DFT results

r²SCAN gives a self-trapped hole in Tb3CuSnS7 (space group P63) a trapping energy of 0.15 eV, a level above valence band of 0.52 eV, a distortion energy of 0.37 eV and a hopping barrier of 0.08 eV. r2SCAN with HSE06 band edges predicts that S on N's site in Rb2Pt(CN)4 (space group Imma) (site 8g at 0.25 0.53 0.25, in equilibrium with the phases into which the crystal would decompose) has a formation energy with Fermi level at valence band top (charge +1) of 1.50 eV, a formation energy with Fermi level at valence band top (charge 0) of 3.51 eV and a formation energy with Fermi level at valence band top (charge -1) of 7.01 eV. HSE06 gives the (210) surface of Mg2(BO3)F (space group Pnma) (ending in O2F over O, from the bulk band edges) an ionization potential of 7.33 eV. r2SCAN+U predicts that a disordered solid solution of CaV0.625Zr0.375O3 (space group #62) has a volume of 11.6 Å³ per atom. r²SCAN predicts that a complex of a Sr atom occupying a Hf lattice site and a Mg atom occupying a Hf lattice site (SrHf–MgHf) in ordered Hf0.5Zr0.5O2 (space group #7) (ordered alloy phase) (remark: the host may rearrange around Mg_Hf–Sr_Hf(-2)) has a metastable transition level above valence band (-1/-2) of 0.32 eV and a metastable transition level above valence band (-2/-3) of 1.25 eV. r²SCAN predicts that HfTiN(110) (space group #65) (terminated by a half-occupied layer of Ti over N and, on the other side, terminated by a half-occupied layer of Ti over Hf) has a mean surface energy of 2.68 J/m² and a mean tensile surface stress averaged over directions of 2.2 N/m. r²SCAN gives Sr in dilute solid solution in Cu3Sn (space group #194) (remark: it replaces Sn) a heat of solution at saturation of 2.58 eV and a change of volume of 16.3 Å³ per solute atom. r²SCAN predicts that CaCu5-type ThFe5(0001) (terminated by ThFe2 over 3 Fe and, on the other side, terminated by 3 Fe over ThFe2) has a mean surface energy of 2.04 J/m² and a mean tensile surface stress averaged over directions of 1.1 N/m. r2SCAN+rVV10 gives Sr2Ca2SbAsO(110) (space group #107) (terminated by a half-occupied layer of Ca over Sr2SbAsO) a surface energy of 0.89 J/m². DD-RSH-CAM predicts that N on the B site (NB) in Ca3BN3 (space group #123) (remark: further charges may be stable) has a transition level above valence band (0/-1) of 1.64 eV and a transition level below conduction band (0/-1) of 0.12 eV. r2SCAN+rVV10 with HSE06 band edges predicts that interstitial H in Ga4SnSb2Se (space group I-42m) (in the growth that favours it most) (remark: further charges may be stable) has a formation energy with Fermi level at valence band top (charge +1) of 1.16 eV and a formation energy with Fermi level at valence band top (charge -1) of 2.37 eV. r2SCAN with HSE06 band edges gives a Sb atom occupying a Ge lattice site (SbGe) in Ag2BeGeSe4 (space group #82) a transition level above valence band (+1/0) of 0.93 eV, a transition level below conduction band (+1/0) of 0.76 eV, a transition level above valence band (0/-1) of 1.25 eV and a transition level below conduction band (0/-1) of 0.44 eV.